crystal & case & functional & remark & core-level Ti 2p3/2 binding energy (from the vacuum level of the adsorbate-free surface, calibrated to one measured line) [eV] \\
\hline
bare anatase TiO2(101) & Ti atom (bonded to 4 Cl, and to 2 O of the surface) of intact adsorbed TiCl4, coverage 0.86 per nm² & PBEsol ΔSCF on r²SCAN+rVV10 geometries & its lab check passed, but had no case like this; its calibration, in a metal, may not carry over; less sure for a transition metal in a compound & 462.95 \\